Simulation summary

* Cu4Ge2Te3Se3 (P1, #1): PBEsol ΔH_mix relative to Cu2GeSe3 (Cmc21) and Cu2GeTe3 (Cmc21) 5.001 meV per atom